Sb6Se4Te5 (C2/m, #12) by rVV10 => formation energy -0.17 eV per atom
MoNb2Ge6 (C222, #21) by DFT (PBEsol) => formation energy -0.36 eV per atom
Ba2PdAu6Si (R-3m) by HSE06 hybrid DFT (remark: doubtful: it includes the strain energy of another functional's geometry) => formation energy -0.53 eV per atom
Ga6Te2Se3S (Cm, #8) by revTPSS (remark: doubtful: it includes the strain energy of another functional's geometry) => formation energy -0.48 eV per atom